DFT results

HfTaB4 in P6/mmm, V substituting for Hf, 1 in 4; DFT (PBEsol); density of states within about 0.4 eV of the Fermi energy 0.288 states/eV per atom; spin polarization near the Fermi level 2.11 %; total spin magnetic moment of the cell 0.408 μB; maximum local spin moment 0.310 μB
Sr₅Zn₆ in #65, neutral zinc vacancy defect (Vac_Zn) (site 2 of 3), simulation box of 33 atoms; DFT (PBEsol); density of states within about 0.4 eV of the Fermi energy 0.858 states/eV per atom
MAX-phase Ta₂GaC, platinum substitutional on gallium (Pt_Ga), substitution level 1/8; DFT (r2SCAN); density of states within about 0.4 eV of the Fermi energy 0.344 states/eV per atom
V2W6CN7 in P3m1; DFT-LDA; density of states within about 0.4 eV of the Fermi energy 0.439 states/eV per atom
Hg₂Zn₄SeTe₅ in #8; optB86b-vdW+U; calculated maximum gap around the Fermi energy 0.295 eV; calculated gap between the highest occupied and lowest unoccupied levels 0.295 eV
ordered HfS₀.₇₅Se₁.₂₅ in #6; r2SCAN+D3(BJ); unit-cell edge length a 6.399 Å; lattice parameter b 3.699 Å; unit-cell parameter c 12.18 Å
Ca₂MnI₆, sheet; DFT-LDA; maximum local spin moment 4.759 μB
LuO₂ in #12; MACE-MPA-0+D3(BJ) (machine-learned potential); volume 12 Å3/atom
In₆P₅As in #6, neutral phosphorus vacancy defect (Vac_P) (site 5 of 5), simulation box of 24 atoms; DFT (r2SCAN); average nearest-neighbor outward relaxation at the defect site -0.146 Å; maximum atomic displacement in the host lattice 0.447 Å
TiMnGa₄ in #123, niobium substitutional on titanium (Nb_Ti), substitution level 1/4; r2SCAN+rVV10; density of states within about 0.4 eV of the Fermi energy 0.253 states/eV per atom
Sr₃Cu₂Fe₂As₄ in #164, neutral copper vacancy defect (Vac_Cu), simulation box of 33 atoms; hybrid DFT (HSE06); maximum local spin moment 3.557 μB
Rb₂NbCl₆ in #225; PBEsol+DMFT; largest long-lived d-shell local moment in the paramagnetic state 0.915 μB; largest instantaneous d-electron local moment 1.593 μB
monoclinic barium bismuthate in #12; DFT (r2SCAN); calculated maximum gap around the Fermi energy 0.294 eV; calculated gap between the highest occupied and lowest unoccupied levels 0.294 eV
FeAl₂B₂ in #127, germanium substitutional on aluminum (Ge_Al), substitution level 1/16; DFT (r2SCAN); density of states within about 0.4 eV of the Fermi energy 0.308 states/eV per atom; spin polarization near the Fermi level -0.33 %; total spin magnetic moment of the cell 3.821 μB; maximum local spin moment 0.628 μB
RuIr₇ in #225, nickel substitutional on iridium (Ni_Ir) (next to 12 Ir), substitution level 1/28; PET-OMat-S (machine-learned potential); substitutional energy 0.1 eV
Zr₄CSb₂As in #164; hybrid DFT (HSE06); density of states within about 0.2 eV of the Fermi energy 0.398 states/eV per atom
Cu3PS4 in I-42m, Ge substituting for P, 1 in 4; DFT (r2SCAN); substitutional energy -0.3 eV
GeSi₅C₅Sn in #3, aluminum substitutional on silicon (Al_Si) (next to 4 C), substitution level 1/10; DFT (r2SCAN); unit-cell edge length a 4.657 Å; lattice parameter b 4.659 Å; unit-cell parameter c 7.457 Å; average of the 4 shortest interatomic distances from the doping site 2.026 Å; per-atom volume change ΔV/V0 1.033 %
Ti₃GaN₂ in #194, neutral boron interstitial defect (Bᵢ), simulation box of 48 atoms; DFT (r2SCAN); density of states within about 0.4 eV of the Fermi energy 0.422 states/eV per atom
YbB₁₂ (ytterbium dodecaboride) in #225, (001)-oriented surface, 7.5 Å thick film; DFT (r2SCAN); workfunction 5.1 eV [measured: YbB12 (phase not stated): work function 4.2 eV (compact sample, effective value at 1900 K, thermionic emission)]
orthorhombic copper germanate, zinc substitutional on germanium (Zn_Ge), substitution level 1/8; HSE06+D3(BJ) (remark: not the ground state; doubtful: it includes the strain energy of another functional's geometry); substitutional energy 4.5 eV
PdIn₂ in #225; DFT (r2SCAN); unit-cell edge length a 6.394 Å; density 8.538 g/cm3; average nearest-neighbor distance 2.769 Å; shortest nearest-neighbor distance 2.769 Å
scheelite-type neodymium arsenate, (001)-oriented surface, 8.6 Å thick film; DFT (r2SCAN); IP 6.7 eV
CdHg₂Zn₂Te₅ in #5; hybrid DFT (HSE06); heat of formation -0.5 eV per atom